First-principles data

We ran r2SCAN+rVV10 on a wurtzite Al0.67Sc0.33N(0001) film sandwiched between two Mo(110) electrodes under short-circuit boundary conditions (8 cation planes thick, ordered alloy with zigzag chains of the rarer cation, bcc Mo strained to fit the film, abrupt single-domain model, with Sc in place of all the outermost cations at its top interface, polarized toward the top interface) (remark: not checked against measurements) and found that its Ez in the film (+z along the out-of-plane polarization) is 7.2 MV/cm.